Calculated properties

| Crystal | Case | Method | Remark | Result |
|---|---|---|---|---|
| S solute atom at the [001] symmetric tilt Σ5 (210) grain boundary in face-centred cubic Rh | one solute atom per 0.81 nm² | GGA-PBEsol | the same calculation in r2SCAN missed its lab check | solute segregation energy to the lowest-energy site from a substitutional site in bulk Rh (negative if bound) -1.75 eV |
| Si segregant at the Ta-terminated Rh(111)/WC-type TaN(0001) coincidence interface | one solute atom per 1.00 nm², matched at 16:13 surface cells, rotated by 13.9°, TaN strained by 1.5% and 1.5% | GGA-PBEsol | not checked against measurements; an idealized interface, with no sites tried inside the TaN | solute segregation energy to the lowest-energy site from a substitutional site in bulk Rh (negative if bound) -0.03 eV |
| Ta at the coincidence interface of Rh(111) with Al-terminated α-Al2O3(0001) | one solute atom per 0.75 nm², matched at 3:1 surface cells, rotated by 30°, Al2O3 strained by -2.2% and -2.2% | r2SCAN meta-GGA | not checked against measurements; an idealized interface, with no sites tried inside the Al2O3; the cell's two interfaces act on each other across the thin layer; the host has moments that may be an artifact | solute segregation energy to the lowest-energy site from a substitutional site in bulk Rh (negative if bound) -0.36 eV |
| Zn segregant at the Ti-terminated Rh(111)/TiN(111) coincidence interface | one solute atom per 1.00 nm², matched at 16:13 surface cells, rotated by 13.9°, TiN strained by -0.4% and -0.4% | GGA-PBEsol | not checked against measurements; an idealized interface, with no sites tried inside the TiN | solute segregation energy to the lowest-energy site from a substitutional site in bulk Rh (negative if bound) -0.16 eV |
| Al impurity at the coincidence-matched Rh(111)/Ta(110) (bcc) heterointerface | one solute atom per 0.75 nm², matched at 6:5 surface cells, rotated by 19.5°, Ta strained by -0.4% and -2.4% | GGA-PBEsol | not checked against measurements; an idealized interface, with no sites tried inside the Ta | solute segregation energy to the lowest-energy site from a substitutional site in bulk Rh (negative if bound) -0.08 eV |
| cobalt at the coincidence-lattice interface of rhodium (111) with the (0001) face of β-phase Si3N4 | substituting on the most compressed Rh site, one solute atom per 1.56 nm², matched at 25:3 surface cells, rotated by 30°, Si3N4 strained by 2% and 2% | r2SCAN meta-GGA | not checked against measurements; an idealized interface, with no sites tried inside the Si3N4 | segregation energy relative to a substitutional site in bulk Rh (negative = favorable segregation) -0.23 eV |